Computed values

DFT-HSE06 predicts that a complex of a S-for-O substitution and a Zr-for-Si substitution in alpha-quartz SiO₂ (net magnetization 0 μB (q = +2), 1 μB (q = +1), metastable geometry for q = +1) (remark: it has rearranged away from the named sites; a lower electronic state was found; one vibration describes it poorly; such values missed their lab check) has a Huang Rhys factor (charge +2, from the geometry of charge +1) of 75, an effective phonon energy (charge +2, along the +2/+1 configuration coordinate) of 34 meV, a Huang Rhys factor (charge +1, from the geometry of charge +2) of 190 and an effective phonon energy (charge +1, along the +2/+1 configuration coordinate) of 18 meV.